Relaxed structures from a DFT study of a free-standing (101) film of 6 cation layers cut from rutile (P42/mnm) GeO2; 2×1 cell, with 5 HF taken up on each face per 46 Å² cell

They can include metastable forms, forms that only their symmetry keeps from distorting, and reference structures, such as a clean host or a free molecule. Many lattices were held, and may come from another functional. Learned potentials proposed many of the starting structures, and made any amorphous part.

A film (10 F, 24 Ge, 10 H and 48 O atoms), relaxed in r2SCAN+rVV10:
92
Lattice="8.8083 0 0 0 5.2593 0 0 0 32.5" pbc="T T F"
H 8.08 2.562 7.001
O 7.43 1.864 7.147
H 6.593 2.315 7.346
H 7.725 1.367 8.503
F 1.322 0.067 8.675
F 5.723 0.051 8.684
F 0.851 2.739 8.693
F 5.309 2.679 8.679
H 4.143 0.656 8.928
H 2.474 3.286 8.913
O 3.5 1.136 9.496
O 7.859 1.177 9.523
O 3.118 3.76 9.484
F 7.526 3.815 9.561
Ge 6.572 0.008 10.237
Ge 4.438 2.602 10.214
Ge 2.164 5.216 10.2
Ge 0.043 2.542 10.261
O 1.35 1.462 10.978
O 5.706 1.473 11.006
O 0.864 4.084 10.974
O 5.281 4.109 10.963
O 3.056 0.035 11.888
O 7.47 0.059 11.889
O 3.549 2.678 11.891
O 7.939 2.68 11.893
Ge 2.224 1.537 12.641
Ge 6.601 1.547 12.649
Ge 0.002 4.175 12.635
Ge 4.398 4.175 12.633
O 0.863 0.413 13.375
O 5.263 0.409 13.383
O 1.345 3.035 13.376
O 5.746 3.046 13.38
O 3.066 1.612 14.313
O 7.467 1.616 14.31
O 3.545 4.242 14.31
O 7.95 4.245 14.304
Ge 0.005 0.482 15.044
Ge 2.202 3.113 15.045
Ge 6.606 3.114 15.048
Ge 4.406 0.48 15.051
O 0.862 1.979 15.786
O 5.264 1.981 15.788
O 1.344 4.61 15.787
O 5.749 4.611 15.787
O 3.546 0.55 16.72
O 7.951 0.551 16.714
O 3.062 3.18 16.718
O 7.468 3.182 16.716
Ge 0 2.046 17.455
Ge 4.404 2.049 17.459
Ge 2.205 4.677 17.459
Ge 6.61 4.682 17.455
O 1.343 0.915 18.199
O 5.747 0.919 18.195
O 0.86 3.544 18.194
O 5.269 3.549 18.193
O 3.547 2.125 19.129
O 7.948 2.114 19.124
O 3.065 4.747 19.129
O 7.467 4.752 19.122
Ge 2.205 0.984 19.869
Ge 6.6 0.985 19.871
Ge 4.425 3.623 19.864
Ge 8.803 3.613 19.856
O 1.333 2.478 20.611
O 5.751 2.482 20.614
O 0.864 5.1 20.616
O 5.258 5.124 20.617
O 3.066 1.075 21.53
O 7.483 1.051 21.541
O 3.551 3.698 21.527
O 7.907 3.686 21.498
Ge 2.244 2.616 22.242
Ge 6.64 2.557 22.291
Ge 4.366 5.202 22.305
Ge 8.774 5.151 22.267
F 0.92 1.343 22.942
O 5.32 1.398 23.021
O 1.251 3.98 22.981
O 5.702 4.022 23.009
H 4.675 1.873 23.591
H 6.345 4.502 23.577
F 3.053 2.419 23.81
F 7.511 2.481 23.825
F 3.523 5.092 23.83
F 7.925 5.108 23.82
H 1.117 3.789 24.002
H 8.798 2.831 25.157
O 0.824 3.286 25.356
H 1.478 2.591 25.499

A film (10 F, 24 Ge, 10 H and 48 O atoms), relaxed in r2SCAN+rVV10:
92
Lattice="8.8083 0 0 0 5.2593 0 0 0 32.5" pbc="T T F"
F 2.64 3.195 7.022
H 1.813 2.888 7.356
H 3.007 3.652 8.529
F 0.832 2.658 8.634
F 1.282 0.046 8.667
F 5.661 0.049 8.701
F 5.336 2.688 8.691
H 8.547 0.639 8.935
H 4.175 0.666 8.947
H 6.832 3.273 8.943
O 7.888 1.124 9.487
O 3.493 1.157 9.469
O 3.157 3.8 9.499
O 7.504 3.763 9.48
Ge 0.016 2.593 10.212
Ge 4.426 2.595 10.224
Ge 2.183 5.225 10.202
Ge 6.581 5.218 10.226
O 1.344 1.478 10.945
O 0.858 4.104 10.946
O 5.748 1.473 10.968
O 5.285 4.092 10.988
O 3.055 0.038 11.879
O 7.464 0.037 11.894
O 3.542 2.676 11.881
O 7.958 2.665 11.888
Ge 2.204 1.54 12.621
Ge 6.612 1.54 12.633
Ge -0.001 4.169 12.625
Ge 4.402 4.172 12.633
O 0.859 0.412 13.36
O 5.26 0.413 13.367
O 1.347 3.042 13.36
O 5.748 3.038 13.372
O 3.061 1.612 14.294
O 7.466 1.609 14.301
O 3.545 4.242 14.299
O 7.955 4.237 14.299
Ge 0.003 0.479 15.033
Ge 4.405 0.484 15.036
Ge 2.202 3.11 15.034
Ge 6.607 3.111 15.037
O 0.861 1.979 15.772
O 5.262 1.982 15.776
O 1.346 4.61 15.773
O 5.75 4.612 15.772
O 7.953 0.549 16.703
O 3.546 0.551 16.706
O 3.061 3.179 16.705
O 7.466 3.18 16.705
Ge 0 2.046 17.442
Ge 4.403 2.049 17.447
Ge 2.206 4.678 17.444
Ge 6.608 4.683 17.44
O 1.344 0.916 18.185
O 5.747 0.92 18.182
O 0.86 3.546 18.179
O 5.268 3.551 18.178
O 3.547 2.126 19.115
O 7.949 2.114 19.11
O 3.064 4.748 19.115
O 7.465 4.752 19.108
Ge 4.426 3.625 19.849
Ge 8.802 3.614 19.84
Ge 2.204 0.985 19.855
Ge 6.6 0.986 19.858
O 1.333 2.481 20.597
O 5.752 2.485 20.599
O 0.863 5.103 20.601
O 5.258 5.127 20.602
O 3.065 1.077 21.516
O 7.483 1.053 21.527
O 3.552 3.7 21.512
O 7.908 3.689 21.483
Ge 2.244 2.62 22.228
Ge 6.64 2.56 22.276
Ge 4.366 5.205 22.29
Ge 8.774 5.154 22.252
F 0.92 1.347 22.929
O 5.32 1.402 23.005
O 1.252 3.984 22.967
O 5.702 4.025 22.993
H 4.675 1.876 23.575
H 6.345 4.505 23.561
F 3.054 2.423 23.795
F 7.511 2.484 23.81
F 3.523 5.095 23.814
F 7.925 5.112 23.805
H 1.116 3.792 23.986
H 8.802 2.824 25.139
O 0.825 3.283 25.339
H 1.484 2.592 25.478

A film (10 F, 24 Ge, 10 H and 48 O atoms), relaxed in r2SCAN+rVV10:
92
Lattice="8.8083 0 0 0 5.2593 0 0 0 32.4" pbc="T T F"
F 8.366 0.565 6.992
H 0.384 0.258 7.326
H 8.004 1.028 8.497
F 1.372 0.033 8.6
F 0.921 2.681 8.635
F 5.676 0.063 8.659
F 5.352 2.684 8.67
H 4.18 0.648 8.911
H 2.465 3.273 8.903
H 6.836 3.3 8.916
O 3.508 1.138 9.448
O 7.519 3.791 9.437
O 7.856 1.174 9.468
O 3.124 3.758 9.454
Ge 0.021 2.6 10.17
Ge 4.431 2.593 10.195
Ge 2.188 5.227 10.178
Ge 6.586 5.229 10.191
O 1.346 1.479 10.913
O 0.86 4.112 10.913
O 5.264 4.107 10.936
O 5.727 1.467 10.956
O 7.47 0.051 11.848
O 7.957 2.673 11.847
O 3.053 0.04 11.855
O 3.548 2.672 11.861
Ge 2.204 1.545 12.592
Ge 6.61 1.547 12.601
Ge 0 4.175 12.589
Ge 4.4 4.175 12.6
O 0.856 0.417 13.327
O 5.264 0.413 13.34
O 1.344 3.046 13.327
O 5.751 3.047 13.335
O 3.057 1.612 14.266
O 7.466 1.616 14.267
O 3.545 4.243 14.268
O 7.951 4.245 14.262
Ge 0.001 0.485 15.001
Ge 4.405 0.485 15.005
Ge 2.2 3.112 15
Ge 6.607 3.118 15.004
O 0.857 1.985 15.74
O 5.263 1.986 15.74
O 1.343 4.613 15.738
O 5.75 4.616 15.743
O 3.546 0.555 16.672
O 7.951 0.554 16.673
O 3.059 3.183 16.669
O 7.466 3.185 16.674
Ge 4.405 2.057 17.407
Ge 8.805 2.054 17.413
Ge 2.203 4.68 17.407
Ge 6.609 4.684 17.414
O 1.341 0.92 18.146
O 5.746 0.925 18.147
O 5.266 3.556 18.147
O 0.859 3.551 18.152
O 3.547 2.13 19.07
O 7.948 2.122 19.085
O 3.062 4.751 19.075
O 7.467 4.758 19.085
Ge 2.208 0.992 19.803
Ge 6.589 0.995 19.82
Ge 0.001 3.62 19.826
Ge 4.412 3.625 19.821
O 1.343 2.48 20.561
O 5.755 2.502 20.563
O 0.872 5.116 20.572
O 5.261 5.118 20.569
O 3.107 1.067 21.439
O 7.462 1.074 21.487
O 3.531 3.686 21.487
O 7.947 3.71 21.489
Ge 2.25 2.525 22.21
Ge 6.635 2.583 22.243
Ge 8.777 5.249 22.209
Ge 4.363 5.193 22.251
O 0.976 1.345 22.931
F 1.276 3.959 22.899
O 5.316 1.404 22.957
O 5.696 4.037 22.973
H 4.678 1.873 23.539
H 6.345 4.52 23.531
F 3.101 2.507 23.768
F 7.479 2.475 23.786
F 3.483 5.136 23.757
F 7.968 5.063 23.773
H 0.853 1.505 23.953
H 0.003 2.586 25.247
O 0.785 2.024 25.344
H 1.542 2.619 25.408

A film (10 F, 24 Ge, 10 H and 48 O atoms), relaxed in r2SCAN+rVV10:
92
Lattice="8.8083 0 0 0 5.2593 0 0 0 32.4" pbc="T T F"
H 8.159 2.58 6.99
H 6.62 2.6 7.147
O 7.398 3.169 7.059
H 7.464 3.669 8.457
F 1.284 0.028 8.65
F 5.766 0.098 8.635
F 0.898 2.658 8.639
F 5.281 2.687 8.623
H 4.147 0.641 8.879
H 2.476 3.289 8.869
O 3.497 1.125 9.436
O 3.115 3.758 9.45
F 7.882 1.205 9.507
O 7.583 3.82 9.48
Ge 0.049 2.637 10.199
Ge 4.435 2.58 10.164
Ge 2.163 5.229 10.157
Ge 6.575 5.175 10.199
O 1.33 1.476 10.921
O 5.746 1.453 10.92
O 5.261 4.089 10.922
O 0.907 4.095 10.969
O 3.06 0.044 11.839
O 7.48 0.048 11.836
O 3.553 2.661 11.845
O 7.951 2.682 11.848
Ge 2.211 1.537 12.588
Ge 6.608 1.543 12.584
Ge 0.007 4.172 12.606
Ge 4.388 4.167 12.589
O 0.862 0.412 13.335
O 5.266 0.404 13.325
O 1.345 3.032 13.339
O 5.748 3.04 13.324
O 3.065 1.607 14.262
O 7.467 1.612 14.257
O 3.545 4.238 14.262
O 7.949 4.244 14.263
Ge 0.002 0.484 15.003
Ge 4.408 0.478 14.997
Ge 2.204 3.105 15.001
Ge 6.605 3.11 14.996
O 0.86 1.978 15.744
O 5.266 1.979 15.735
O 1.343 4.606 15.739
O 5.751 4.609 15.737
O 3.548 0.548 16.667
O 7.95 0.55 16.671
O 3.063 3.178 16.667
O 7.467 3.179 16.669
Ge 4.407 2.049 17.404
Ge 8.806 2.049 17.413
Ge 2.205 4.675 17.405
Ge 6.611 4.676 17.41
O 1.343 0.913 18.145
O 5.748 0.917 18.145
O 5.269 3.548 18.144
O 0.861 3.545 18.151
O 3.549 2.123 19.068
O 7.95 2.116 19.083
O 3.065 4.744 19.073
O 7.469 4.752 19.082
Ge 2.211 0.985 19.802
Ge 6.592 0.987 19.818
Ge 0.003 3.614 19.824
Ge 4.414 3.618 19.818
O 1.346 2.474 20.56
O 5.757 2.495 20.561
O 0.875 5.109 20.571
O 5.264 5.111 20.567
O 3.11 1.061 21.438
O 7.465 1.068 21.485
O 3.533 3.68 21.485
O 7.949 3.704 21.486
Ge 2.252 2.519 22.209
Ge 6.638 2.577 22.242
Ge 4.367 5.186 22.25
Ge 8.779 5.242 22.207
O 0.978 1.338 22.929
F 1.278 3.952 22.9
O 5.318 1.398 22.956
O 5.7 4.031 22.971
H 4.68 1.867 23.538
H 6.35 4.515 23.529
F 3.102 2.5 23.768
F 7.484 2.469 23.784
F 3.487 5.13 23.757
F 7.97 5.057 23.772
H 0.856 1.493 23.95
O 0.794 2.004 25.346
H 0.02 2.578 25.255
H 1.559 2.589 25.41
